DFT results

formula  symmetry  method  result
Pb2UF8  I4/mmm  r2SCAN+U  average Bader volume of Pb 21.4 Å^3; average Bader volume of U 16.2 Å^3; average Bader volume of F 15.5 Å^3
ordered Hf$_{0.5}$Ti$_{0.5}$Cu  Pmmn, no. 59  r²SCAN  shortest Ti–Cu bond length 2.65 angstrom; shortest Hf–Cu bond length 2.67 angstrom
CuEuSF  P4/nmm, no. 129  r2SCAN+U  mean Eu spin magnetic moment including the spin polarization it induces 6.99 μB
NbTi$_3$AlCa$_5$Si$_5$O$_{25}$  P$\bar{1}$, no. 2  r²SCAN  aluminum 3p occupation number per atom 0.7; DOS-weighted average of E − E$_{VBM}$ over occupied Al 3p states -3.88 eV; titanium 3d occupation number per atom 1.9; DOS-weighted average of E − E$_{VBM}$ over occupied Ti 3d states -3.09 eV; niobium 4d occupation number per atom 2.5; DOS-weighted average of E − E$_{VBM}$ over occupied Nb 4d states -3.75 eV